First-principles data

1. a-InGaO (In:Ga = 2:1), Ga atom (bonded to 4 O; to 5 O without the defect; 3.04 Å from the defect) at interstitial H (charge +1; as a hydroxyl; nearest metals In at 2.3 Å, In at 2.6 Å, In at 2.7 Å, In at 2.7 Å and Ga at 3.0 Å): HSE06 on r²SCAN geometries (remark: such values missed their lab check; a learned potential made the glass) C_Q (e²qQ/h) of ⁷¹Ga 19.9 MHz
2. monoclinic ZrO2 (P21/c), F on O's site next to N on O's site, charge +1, spin 1/2, on the O site with 3 Zr at a mean 2.09 Å and the O site with 3 Zr at a mean 2.09 Å, about C1 symmetry, nucleus: O with 3 Zr at 2.05 to 2.19 Å, 2.8 Å from the atom with the most spin: PBEsol on HSE06 geometries (remark: this charge is never the stable one) ¹⁷O isotropic hyperfine coupling constant -8.21 MHz, ¹⁷O dipolar hyperfine coupling T (A∥ = a$_{iso}$ + 2T) -6.86 MHz, ¹⁷O quadrupole coupling constant -0.73 MHz, Voronoi spin population of the atom 0.044 electrons
3. amorphous In-Ga-Zn oxide (In:Ga:Zn = 4:2:3), O atom (neighbours Ga at 1.91 Å (which has 5 O), Ga at 2.13 Å (5 O), Ga at 2.23 Å (5 O), In at 2.25 Å (5 O)), defect-free, quenched sample 6, 1 eV broadening, energy scale calibrated to ZnO's measured peak: r²SCAN with half a core hole (remark: not checked against measurements; a learned potential made the glass) O K-edge absorption cross section at the 1st of 3 peaks 1.44 Mb, oxygen K-edge photoabsorption cross section at peak 2 of 3 0.74 Mb, O K-edge XANES intensity at the top of peak 3 of 3 (as a cross section) 1.02 Mb
4. quartz (SiO$_2$) (#154), interstitial Li next to Mg incorporated on the Si sublattice, ground-state structure at each charge state q: HSEsol (remark: not checked against measurements) V$_{rel}$ (q = 0) 25.0 Å^3